DFT results

We ran rMS-RPBEl on the (001) surface of CsHg2GaTe4 (I222) (4.7 Å film) and found that its EA is 2.88 eV.

When the (100) YScInN3 surface (P4/nmm) (9.9 Å thick film) is calculated with HSE06, the EA is 2.65 eV.

We ran r2SCAN on a (100) film of HgZnS2 (about 10 Å thick (on the ordered crystal's own axes), with Te for the outermost S) and found that its EA is 3.99 eV.

We ran r2SCAN+rVV10 on an isolated sheet of GeI2 (P-3m1) (2 monolayers) and found that its EA is 3.64 eV.

We ran r2SCAN on the (100) Rb2CuAuCl6 surface (I4/mmm) (10.5 Å thick film) and found that its EA is 5.53 eV.

When an isolated sheet of PbZnSeTe (P3m1) (3 monolayers) is calculated with r2SCAN+rVV10 (remark: doubtful), the EA is 4.59 eV.

When the (11-20) wurtzite AlAs surface (6.0 Å thick film) is calculated with r2SCAN, the EA is 4.36 eV. When AlAs (F-43m) is measured, the electron affinity is 3.5 eV (300 K).

We ran LDA on the (010) Ga3NP2 surface (Imm2) (10.9 Å thick film) and found that its EA is 5.05 eV.

We ran LDA on the (100) surface of Cs2HgClBr3 (Immm) (5.4 Å film) and found that its EA is 3.92 eV.

We ran r2SCAN+rVV10 on the (100) ordered CdSe0.5Te0.5 surface (Pmn21) (6.7 Å thick film) and found that its EA is 3.86 eV.

We ran PBEsol on the (110) Cs2Zn2STe2 surface (C2/m) (8.2 Å thick film) and found that its EA is 1.69 eV.

We ran LDA on the (001) LiBiF4 surface (I41/a) (5.6 Å thick film) and found that its EA is 3.37 eV.